| Formula | Symmetry | System | Method | Remark | Result |
|---|---|---|---|---|---|
| scheelite-type calcium selenate | - | neutral Ca vacancy (V_Ca), 24-atom supercell | r2SCAN | - | net spin moment of the cell 2 μB; largest spin moment on one atom 0.285 μB |
| LaH2F | P6/mmm | substitutional O on the H site (O_H), doped with 4.17% oxygen | PBE+D3 | doubtful | net spin moment of the cell 0.000 μB; largest spin moment on one atom 0.000 μB |
| YInScAlO6 | R3 | substitutional Si on the Al site (Si_Al), 1 out of 4 | PBEsol | doubtful | net spin moment of the cell 0.366 μB; largest spin moment on one atom 0.013 μB |
| pyrochlore cadmium pyroantimonate | - | neutral Sb vacancy (V_Sb), 44-atom supercell | PBEsol | - | net spin moment of the cell 5.001 μB; largest spin moment on one atom 0.730 μB |
| Ca2ZnN2 | I4/mmm | neutral N vacancy (V_N), 25-atom supercell | SCAN | - | net spin moment of the cell 0.996 μB; largest spin moment on one atom 0.037 μB |
| ScAl2N3 | P-3m1 | C substituting for N (next to 1 Al and 4 Sc), 1 in 18 | PW91 | doubtful | net spin moment of the cell 0.939 μB |
| GaAlO3 | R3c | Ge substituting for Ga, 1 in 8 | PBE+D3 | - | net spin moment of the cell 0.926 μB; largest spin moment on one atom 0.234 μB |
| InGa5N6 | Cm | neutral N vacancy (V_N) (site 2 of 6), 36-atom supercell | PBEsol | doubtful | net spin moment of the cell 0.390 μB; largest spin moment on one atom 0.056 μB |
| spinel MnIn2O4 | - | neutral Mn antisite on the In site (Mn_In), 28-atom supercell | MS2 | - | net spin moment of the cell 3.973 μB; largest spin moment on one atom 4.489 μB |
| ordered Mg0.5Zn0.5O | P3m1 | substitutional Ag on the Zn site (Ag_Zn), biaxial ε∥ = +0.8% on (0001), doping level 1/9 | PBE | - | net spin moment of the cell 0.999 μB; largest spin moment on one atom 0.274 μB |
| SmMn2Si2 | I4/mmm | Ge substituting for Si, 1 in 10 | PBEsol | - | net spin moment of the cell 44.98 μB; largest spin moment on one atom 5.374 μB |
| Sb2SSeI2 | Pmn2_1 | neutral Sb vacancy (V_Sb) (5-fold site), 24-atom supercell | PBE+D3(BJ) | - | net spin moment of the cell 0.998 μB; largest spin moment on one atom 0.134 μB |
| BaPbAl4Te8 | P422 | neutral Al vacancy (site 1 of 2), 28-atom cell | PBE | doubtful: the moment doesn't fit the electron count, so bands are partly filled on this k-mesh | net spin moment of the cell 1.116 μB; largest spin moment on one atom 0.108 μB |
| InAlO3 | R3m | neutral interstitial In (In_i), 35-atom supercell | r2SCAN | doubtful | net spin moment of the cell 1 μB |
| LiPF6 | R-3 | neutral F vacancy, under +3% of biaxial strain in the (0001) plane (on the ordered crystal's own axes), 32-atom cell | MS2 | - | net spin moment of the cell 1 μB; largest spin moment on one atom 0.304 μB |
| ordered Mg0.5Cd0.5S | P3m1 | neutral Cd vacancy (V_Cd), 36-atom supercell | r2SCAN | - | net spin moment of the cell 2 μB; largest spin moment on one atom 0.276 μB |
| Cd2ZnTe3 | P3m1 | substitutional Ga on the Zn site (Ga_Zn), 1 out of 4 | revPBE | doubtful: the moment doesn't fit the electron count, so bands are partly filled on this k-mesh | net spin moment of the cell 0.639 μB; largest spin moment on one atom 0.115 μB |
| scandium aluminate | R3c | substitutional Sn on the Al site (Sn_Al), 1 out of 8 | r2SCAN | - | net spin moment of the cell 0.999 μB; largest spin moment on one atom 0.263 μB |
| MgScAlO4 | R3m | neutral Al vacancy (V_Al), 28-atom supercell | PBE | - | net spin moment of the cell 3 μB; largest spin moment on one atom 0.428 μB |
| monoclinic KO3Cl | P2_1/m | neutral Cl vacancy (V_Cl), 40-atom supercell | PBE+rVV10L | - | net spin moment of the cell 1.002 μB; largest spin moment on one atom 0.340 μB |
| sodium lanthanum titanate | I-42m | substitutional Ca on the Na site (Ca_Na), 1 out of 4 | WC | doubtful | net spin moment of the cell 0.004 μB; largest spin moment on one atom 0.000 μB |
| MgZnSn2O6 | R3 | neutral Sn vacancy (V_Sn) (site 1 of 2), 40-atom supercell | PBE+D3 | - | net spin moment of the cell 4 μB; largest spin moment on one atom 0.563 μB |
| LiMn2InTe4 | I-42m | neutral Mn vacancy, 32-atom cell | BLYP | - | net spin moment of the cell 2.998 μB; largest spin moment on one atom 4.093 μB |
| wolframite InTaO4 | P2/c | neutral Ta-on-In antisite, 24-atom cell | PBE | doubtful | net spin moment of the cell 0.424 μB; largest spin moment on one atom 0.201 μB |